| Crystal | Space group | Theory | Bulk modulus [GPa] |
|---|---|---|---|
| Y6NiGe2 | P-62m | MACE-MPA-0 (machine-learned potential) | 59 |
| palmierite-type strontium orthovanadate | - | DFT (PBEsol) | 90 |
| Zr2TaNb3N2 | Imma | DFT (PBEsol) | 210 |
| PtZn | Pmmn | r2SCAN meta-GGA | 174 |